{"formula": "Pt₇Ag₅", "sg": "C2/m", "xc": "GGA-PBEsol", "average volume per atom [Å³ per atom]": 15.5}
{"formula": "LaCu₂F₆ (110)", "sg": "C2/m", "case": "3.7-Å-thick slab", "xc": "r²SCAN", "surface formation energy [J m-2]": 0.34}